amorphous HfO2 with 6.7 OH/nm², HfCl4 adsorbed on a full inhibitor layer of FC6H4NH2 (bound by FC6H4NH2 + OH* → C6H5NF* + H2O; 3.3 per nm²), 1.19 nm² cell
functional: HSE06-D3(BJ)//r2SCAN+rVV10
remark: not checked against measurements; it binds more strongly between the inhibitors; one patch of a glass that a learned potential made
molecular adsorption energy (negative if bound): -0.72 eV

bare TiN(100), reaction Mo(CO)6 → Mo(CO)5* + CO* at a full inhibitor layer of methanethiol (bound by MeSH → CH3S* + ½ H2; 6.2 per nm²), 1.78 nm² cell, gas at 10 Pa
functional: transition-state theory on r2SCAN+rVV10
remark: not checked against measurements; from a constrained structure, not a true saddle; with estimated vibrations
log10 of the prefactor of the reaction from the adsorbed state in s⁻¹ (250 °C): 10.6
log10 of the rate constant of the reaction from the adsorbed state in s⁻¹ (250 °C): -19.1

methylated amorphous SiO2 (a model of SiOCH), with 2.8 Si-CH3 and 1.4 OH per nm², carrying the product of O-H* + Mo(C6H6)2 → O-Mo(C6H6)(C6H6·H)*, reaction Mo(C6H6)(C6H6·H)* + H2 → MoH(C6H6)* + C6H6·H2, 1.45 nm² cell
functional: optB88-vdW//r2SCAN+rVV10
remark: not checked against measurements; one patch of a glass that a learned potential made; the slab may have a lower form
reaction energy (from the separated reactants to the adsorbed products): 0.07 eV
reaction energy (from the separated reactants to the separated products): 1.14 eV
reaction energy (from the separated reactants to the separated products, with the surface annealed): 1.04 eV
desorption energy of the gaseous product: 1.07 eV

bare W(110) surface, reaction HfCl4 → HfCl3* + Cl* at a full inhibitor layer of benzoic acid (bound by PhCOOH → C7H5O2* + ½ H2; 2.0 per nm²), less one molecule per cell,, 1.48 nm² cell, gas at 10 Pa
functional: transition-state theory on rev-vdW-DF2//r2SCAN+rVV10
remark: not checked against measurements; the product can fall back, so it assumes a further step that takes 1 s; with estimated vibrations
log10 of the net rate per site in s⁻¹, ignoring competing reactions (150 °C): -4.3
log10 of the net rate per site in s⁻¹, ignoring competing reactions (250 °C): -3.4
log10 of the net rate per site in s⁻¹, ignoring competing reactions (350 °C): -2.8